## ZrS2, sheet
GGA-PBE results
computed band gap: 1.10 eV